Q: What does r2SCAN give for LiNbO3-type ZnSnO3 (space group No. 161)?
A: The ion-clamped dielectric constant (r²SCAN) is 4.32.

Q: What does r2SCAN give for Mg8Cd8OTe3Se12 (space group C2)?
A: The ion-clamped dielectric constant (r²SCAN) is 5.48.

Q: What does r2SCAN give for In3GaO6 (space group Ia-3)?
A: The ion-clamped dielectric constant (r²SCAN) is 4.28.

Task: estimate the r2SCAN result for CsLi2Cl3 (space group Pbcn).
Answer: ion-clamped dielectric constant (r²SCAN) 2.48